1. IGZO [No. 10], point defect V_O, ordered-cation cell, O site, neighbours 1 Ga + 3 In, d_avg = 2.15 Å, M = 0 μB (q = +2), M = 1 μB (q = +1), metastable at q = +1: HISS (remark: one charge is never the lowest (negative U)) mass-weighted displacement ΔQ between the charge states (+2/+1) 3.78 amu^½ Å, largest displacement of an atom between the charge states (+2/+1) 0.22 Å
2. quartz (silicon dioxide) [No. 154], point defect Cr_Si, total spin moment of 3 μB in the -1 charge state and 4 μB in the -2 charge state, with a metastable structure in the -2 charge state: DFT-HSE06 mass-weighted displacement ΔQ between the charge states (-1/-2) 3.30 amu^½ Å, largest displacement of an atom between the charge states (-1/-2) 0.35 Å
3. wurtzite aluminum nitride [No. 186], V_Al-Y_Al complex, total spin moment of 2 μB in the -1 charge state and 1 μB in the -2 charge state, with a metastable structure in the -1 charge state: DD-r2SCAN mass-weighted displacement ΔQ between the charge states (-1/-2) 1.58 amu^½ Å, largest displacement of an atom between the charge states (-1/-2) 0.11 Å
4. wurtzite GaN [P63mc], Si on N's site, net spin 1 μB at charge +2 and 2 μB at charge +1, in a metastable form at charge +1: DFT-r2SCAN (remark: it has rearranged away from the named sites; one charge is never the lowest (negative U); the same atoms are lower as another defect) mass-weighted displacement ΔQ between the charge states (+2/+1) 2.74 amu^½ Å, largest displacement of an atom between the charge states (+2/+1) 0.28 Å
5. alpha-germanium, point defect Rh_Ge, μ_tot(q = 0) = 1 μB, μ_tot(q = -1) = 0 μB: DD-r2SCAN mass-weighted displacement ΔQ between the charge states (0/-1) 3.52 amu^½ Å, largest displacement of an atom between the charge states (0/-1) 0.16 Å
6. diamond cubic silicon [No. 227], C_i-Ga_Si complex, total spin moment of 1 μB in the 0 charge state and 0 μB in the -1 charge state, with a metastable structure in the -1 charge state: HISS mass-weighted displacement ΔQ between the charge states (0/-1) 0.81 amu^½ Å, largest displacement of an atom between the charge states (0/-1) 0.05 Å
7. m-hafnium dioxide, V_O-F_O complex, O sites with 4 Hf ligands, mean bond length 2.20 Å, and 3 Hf ligands, mean bond length 2.08 Å, net spin moment 0 μB when the charge is +1 and 1 μB when it is 0: HISS mass-weighted displacement ΔQ between the charge states (+1/0) 2.47 amu^½ Å, largest displacement of an atom between the charge states (+1/0) 0.13 Å
8. 4H-silicon carbide, V_C-Ti_Si complex, C_h–Si_k site pair, total magnetization 0 μ_B (q = 0) and 1 μ_B (q = -1): DD-r2SCAN (remark: the spin is unsure) mass-weighted displacement ΔQ between the charge states (0/-1) 1.29 amu^½ Å, largest displacement of an atom between the charge states (0/-1) 0.11 Å
9. α-aluminium oxide [No. 167], point defect Ru_i, μ_tot(q = +1) = 1 μB, μ_tot(q = 0) = 2 μB: DFT-r2SCAN (remark: the spin is unsure) mass-weighted displacement ΔQ between the charge states (+1/0) 1.60 amu^½ Å, largest displacement of an atom between the charge states (+1/0) 0.14 Å
10. monoclinic zirconium oxide [No. 14], point defect Os_Zr, μ_tot(q = +3) = 1 μB, μ_tot(q = +2) = 2 μB: DFT-r2SCAN mass-weighted displacement ΔQ between the charge states (+3/+2) 1.66 amu^½ Å, largest displacement of an atom between the charge states (+3/+2) 0.10 Å
11. β-Si3N4 [P63/m], interstitial N, net spin 1 μB at charge -2 and 0 μB at charge -3, in a metastable form at charge -3: DFT-r2SCAN (remark: one charge is never the lowest (negative U)) mass-weighted displacement ΔQ between the charge states (-2/-3) 5.17 amu^½ Å, largest displacement of an atom between the charge states (-2/-3) 0.73 Å
12. interstitial oxygen near the interface between amorphous Al2O3 and the underlying amorphous InGaZnO4, 5.3 Å into the amorphous InGaZnO4 from interface 2, bonded to 1 Ga + 1 O + 1 Zn at charge +2, bonded to 1 Ga + 2 In at charge -2: DFT-HSE06 (remark: one site in one model; the glass itself may hold the carrier; not converged with the cell's size; its depth differs with its charge; this method missed its lab check; includes rebonding) mass-weighted displacement ΔQ between the charge states (0/-2) 17.3 amu^½ Å
13. near-interface Si vacancy in a pseudomorphic Si0.75Ge0.25/Si(001) heterostructure, interface 1, 4.8 Å into Si0.75Ge0.25, 4×Si coordination: DFT-HSE06 (remark: one site in one model; one charge is only metastable; the defect moves or rebonds away from this site; includes a wider rearrangement of the stack; this method missed its lab check; includes rebonding) mass-weighted displacement ΔQ between the charge states (+2/0) 29.8 amu^½ Å
14. C [Fd-3m], Ge on C's site next to a vacancy of C, net spin 1 μB at charge -1 and 0 μB at charge -2: DD-r2SCAN mass-weighted displacement ΔQ between the charge states (-1/-2) 0.22 amu^½ Å, largest displacement of an atom between the charge states (-1/-2) 0.02 Å
15. O vacancy near the amorphous Al2O3/amorphous InGaZn4O7 interface, within a-Al2O3, 4.1 Å beyond interface 1, first shell of 3 Al: DFT-HSE06 (remark: one site in one model; one charge is only metastable; the defect moves or rebonds away from this site; not converged with the cell's size; a lower structure may be missing; this method missed its lab check; includes rebonding) mass-weighted displacement ΔQ between the charge states (+2/0) 17.5 amu^½ Å
16. β-gallia, point defect C_O, 3-coordinate O site, mean O–Ga bond length 1.91 Å, spin-only moments 1 μB (charge +3) and 0 μB (charge +2), charge +3 in a higher-lying local minimum: DFT-r2SCAN (remark: it has rearranged away from the named sites; one charge is never the lowest (negative U)) mass-weighted displacement ΔQ between the charge states (+3/+2) 2.81 amu^½ Å, largest displacement of an atom between the charge states (+3/+2) 0.18 Å